First-principles data

- TaCo$_{2}$B$_{4}$ (001) surface (Immm, no. 71), 12.4 Å thin film: BEEF-vdW E$_{vac}$ − E$_{F}$ 5.23 eV